Simulation summary

Formula & Symmetry & System & Functional & Result \\
\hline
Zn2GeSiN4 & P21 & at 300 K & r2SCAN & lattice contribution to the thermal conductivity parallel to a 44 W/(m·K); phonon thermal conductivity along b 53 W/(m·K); c-axis phonon thermal conductivity k_ph 46 W/(m·K) \\
BaCa2V2O8 & R-3 & - & r2SCAN & heat capacity per unit mass at constant volume and 298 K 0.551 J g⁻¹ K⁻¹ \\